DFT results

Q: What does r2SCAN meta-GGA give for a neutral H interstitial in Ba2GaPSn in P-1 (30-atom simulation cell, with respect to the elemental phases)?
A: The formation energy is 0.3 eV.

Task: estimate the r2SCAN meta-GGA result for CaIr4Si4Zr in P4/mmm.
Answer: density of states within about 0.4 eV of the Fermi level 0.279 states/eV per atom

Q: What does DFT-LDA give for a Si substitutional on As (next to 4 Al) in Al2AsBP2 in P3m1 (substitution level 1/8) (remark: doubtful: the moment doesn't fit the electron count, so bands are partly filled on this k-mesh)?
A: The net spin moment of the cell is 0.556 μB and the largest spin moment on one atom is 0.087 μB.

Q: What does SG4 give for a neutral Ta vacancy defect in Ru6TaW in P4/mmm (32 atoms per supercell)?
A: The density of states within about 0.4 eV of the Fermi level is 1.146 states/eV per atom.

Q: What does r2SCAN meta-GGA give for a neutral Rh vacancy defect in F6NiRh in R-3 (32 atoms per supercell)?
A: The mean outward shift of the defect site's first shell of neighbours is 0.186 Å and the largest shift of a host atom is 0.244 Å.

Task: estimate the HISS result for a (010)-oriented surface of AgAuS2 in C2/m (3.6 Å slab) (remark: doubtful: it includes the strain energy of another functional's geometry).
Answer: surface energy 0.7 J/m2

Task: estimate the PET-OMat-S (machine-learned potential) result for ScZrRuIr in Imm2.
Answer: bulk modulus 169 GPa

Q: What does optPBE-vdW give for a neutral Ga antisite on the Ti site in GaPt2Ti in Pmmn (32 atoms per supercell)?
A: The density of states within about 0.4 eV of the Fermi level is 0.568 states/eV per atom.

Q: What does HSE06 hybrid DFT give for a neutral Si self-interstitial in Ge2N8SiZr3 in Imm2 (28 atoms per supercell) (remark: doubtful: the cells may differ in a second way, such as a distortion that only some of them made, so their differences needn't come from the stated change)?
A: The calculated widest gap near the Fermi level is 1.462 eV and the calculated gap between filled and empty levels is 1.462 eV.

Task: estimate the WC result for Hf2Pt2GaBi in I-42d.
Answer: electron effective mass 0.66 m_e

Task: estimate the PBEsol+SOC result for Mn2CoZn in F-43m (remark: doubtful).
Answer: density of states within about 0.2 eV of the Fermi level 0.786 states/eV per atom, largest spin moment on one atom 2.650 μB and largest orbital moment on one atom, in size 0.031 μB

Task: estimate the HSE06 hybrid DFT result for an As substitutional on Se in Hg2SeTe3Zn2 in R3m (substitution level 1/4).
Answer: substitution energy 1.7 eV